We ran HSE06 on a neutral Se interstitial in PbCd3Se2Te2 [Pm] (32-atom cell, from the pure elements) and found that its defect formation energy is 0.84 eV.